Calculated properties

crystal & space group & case & method & remark & defect formation enthalpy ΔH$_{f}$ [eV] \\
\hline
IrCuAl2 & Fm-3m & neutral Al vacancy, 32-atom cell, from the pure elements & MS-PBEl & doubtful: it includes the strain energy of another functional's geometry & 2.01 \\
HfTaTi$_{2}$Se$_{8}$ & #8 & $\mathrm{V_{Se}}^{0}$ (site 4 of 8), 36-atom cell, chemical potentials of the pure elements & r²SCAN+D3(BJ) & - & 2.67 \\
MgLa4Zn & P4/mmm & neutral Zn vacancy, 24-atom cell, from the pure elements & HSE06 hybrid DFT & doubtful: it includes the strain energy of another functional's geometry & 1.21 \\
Sc$_{4}$Pt$_{2}$PdCu & #166 & $\mathrm{V_{Pd}}^{0}$, 32-atom cell, chemical potentials of the pure elements & PET-OMat-S (machine-learned potential) & - & 1.72 \\